Calculated properties

At the r2SCAN level, Ni4Cu3YO12 (space group No. 204) shows a net magnetic moment of 0.20 μB per atom. At the r2SCAN level, Ba4Cr2WMoO12 (space group R-3m) (remark: the magnetic order is undecided) shows a net magnetic moment of 0.20 μB per atom. At the r2SCAN level, IrHgIn3 (space group Pm-3m) shows a net magnetic moment of 0.00 μB per atom. According to r2SCAN, PbS2 (lead(IV) sulfide) (space group No. 140) has a net magnetic moment of 0.00 μB per atom. According to r2SCAN, Ga2Ca3O6 (space group No. 139) has a net magnetic moment of 0.00 μB per atom. According to r2SCAN, Zn5Ca2Si (space group No. 38) has a net magnetic moment of 0.00 μB per atom. At the r2SCAN level, ZrGe (space group P213) shows a net magnetic moment of 0.00 μB per atom. At the optB86b-vdW level, NbTe3 (space group No. 63) shows a net magnetic moment of 0.00 μB per atom.